Simulation summary

Calculations on CoNaH2BP2O9 (space group P2_1/c, #14) with r2SCAN+U yield a closest H–O contact distance of 0.97 Å, a closest B–O contact distance of 1.45 Å, a closest P–O contact distance of 1.49 Å, a closest Co–O contact distance of 2.01 Å and a closest Na–O contact distance of 2.31 Å.

With DFT-r2SCAN, we obtain for Sn5Ca4Ge2 (space group P2/m, #10) a shortest Ge–Ge bond length of 2.51 Å, a closest Sn–Ge contact distance of 2.77 Å, a shortest Sn–Sn bond length of 2.97 Å and a closest Ca–Ge contact distance of 3.17 Å.

Calculations on Co5V4As5 (space group I-4, #82) with DFT-r2SCAN yield a closest V–Co contact distance of 2.28 Å and a closest Co–As contact distance of 2.31 Å.

Calculations on MnCu6Y4S10 (space group P-1, #2) with DFT-r2SCAN yield a closest Cu–S contact distance of 2.25 Å, a closest Mn–S contact distance of 2.53 Å and a closest Y–S contact distance of 2.75 Å.

With DFT-r2SCAN, we obtain for SnAlCa (space group Pnma, #62) a closest Al–Sn contact distance of 2.82 Å and a closest Ca–Sn contact distance of 3.23 Å.

Calculations on K2SnS6O21 (space group P-3) with DFT-r2SCAN yield a closest S–O contact distance of 1.42 Å, a closest Sn–O contact distance of 2.04 Å and a closest K–O contact distance of 2.73 Å.

With r2SCAN+rVV10, we obtain for PbO (space group Aem2, #39) a closest Pb–O contact distance of 2.22 Å.

With DFT-r2SCAN, we obtain for MnRhPtCu (space group F-43m) a closest Mn–Rh contact distance of 2.61 Å, a closest Pt–Cu contact distance of 2.61 Å and a closest Rh–Cu contact distance of 2.61 Å.

With DFT-r2SCAN, we obtain for Ti5NbBi2 (space group P-4m2) a shortest Ti–Ti bond length of 2.63 Å, a closest Ti–Nb contact distance of 2.66 Å and a closest Ti–Bi contact distance of 2.94 Å.

Calculations on K8ThMo6O24 (space group P-1) with DFT-r2SCAN yield a closest Mo–O contact distance of 1.74 Å, a closest Th–O contact distance of 2.32 Å and a closest K–O contact distance of 2.62 Å.

Calculations on C34H24N6O10Zn2 (space group P-1) with r2SCAN+rVV10 yield a closest H–O contact distance of 0.99 Å, a closest H–C contact distance of 1.08 Å, a closest C–O contact distance of 1.25 Å, a closest N–C contact distance of 1.33 Å, a shortest C–C bond length of 1.38 Å and a closest N–Zn contact distance of 2.06 Å.

Calculations on In4Sc (space group I4/m, #87) with DFT-r2SCAN yield a shortest In–In bond length of 3.12 Å and a closest Sc–In contact distance of 3.19 Å.

Calculations on apatite-type Sr5P3O12Cl with DFT-r2SCAN yield a closest P–O contact distance of 1.54 Å, a closest Sr–O contact distance of 2.44 Å and a closest Sr–Cl contact distance of 3.09 Å.

With r2SCAN+rVV10, we obtain for ScNiBaTe3 (space group C2/m, #12) a closest Ni–Te contact distance of 2.54 Å, a closest Sc–Te contact distance of 2.87 Å and a closest Ba–Te contact distance of 3.45 Å.

With DFT-r2SCAN, we obtain for RhLaSe (space group P3m1, #156) a closest Rh–Se contact distance of 2.52 Å and a closest La–Rh contact distance of 3.13 Å.

Calculations on PuUTl2S4 (space group P2/m, #10) with r2SCAN+rVV10 yield a closest U–S contact distance of 2.79 Å, a closest Pu–S contact distance of 2.80 Å and a closest Tl–S contact distance of 3.23 Å.

Calculations on Ir2RuW (space group Cmcm, #63) with DFT-r2SCAN yield a closest Ru–Ir contact distance of 2.69 Å and a closest W–Ru contact distance of 2.70 Å.

Calculations on CrCuS2 (space group P3m1, #156) with DFT-r2SCAN yield a closest Cu–S contact distance of 2.20 Å and a closest Cr–S contact distance of 2.39 Å.

With DFT-r2SCAN, we obtain for Ni2ScAs2 (space group P4/nmm, #129) a closest Ni–As contact distance of 2.26 Å and a closest Sc–As contact distance of 2.89 Å.

Calculations on In6PdCa (space group P4/mmm, #123) with DFT-r2SCAN yield a shortest In–In bond length of 2.75 Å, a closest Pd–In contact distance of 2.78 Å and a closest Ca–In contact distance of 3.52 Å.

Calculations on Al3Cu2NiZr3 (space group P-62m, #189) with DFT-r2SCAN yield a closest Cu–Al contact distance of 2.52 Å, a closest Ni–Al contact distance of 2.54 Å and a closest Zr–Ni contact distance of 2.67 Å.

With DFT-r2SCAN, we obtain for WVNbTi (space group F-43m, #216) a closest Nb–W contact distance of 2.76 Å, a closest Ti–Nb contact distance of 2.76 Å and a closest Ti–V contact distance of 2.76 Å.

With DFT-r2SCAN, we obtain for Rh5WZr6 (space group Immm, #71) a closest Zr–Rh contact distance of 2.81 Å and a closest Zr–W contact distance of 2.84 Å.

Calculations on Ir3RuLa2Si4 (space group P-4m2, #115) with DFT-r2SCAN yield a closest Ir–Si contact distance of 2.43 Å, a closest Ru–Si contact distance of 2.43 Å and a closest La–Si contact distance of 3.22 Å.